Simulation summary

When wolframite-type ScNbO4 is calculated with AFQMC on cohesion (with the RPA's size correction), the E_coh (AFQMC) is 7.032 eV atom⁻¹ and the fraction of the cohesive energy due to electron correlation is 36 %.
When cubic GaP is calculated with AFQMC on cohesion (with the RPA's size correction), the E_coh (AFQMC) is 3.76 eV atom⁻¹ and the fraction of the cohesive energy due to electron correlation is 46 %. Experimentally, GaP (F-43m) has a cohesive energy of 174 kcal/mol (zincblende).
When SrZnAsF (P4/nmm, no. 129) is calculated with AFQMC on cohesion (with the RPA's size correction), the E_coh (AFQMC) is 3.742 eV atom⁻¹ and the fraction of the cohesive energy due to electron correlation is 35 %.
We ran AFQMC on cohesion (with the RPA's size correction) on alpha-PbO2-type GeO2 and found that its E_coh (AFQMC) is 5.007 eV atom⁻¹ and its fraction of the cohesive energy due to electron correlation is 44 %. Experimentally, GeO2 (phase not stated) has a cohesive energy of 5.01 eV per atom (heats of formation).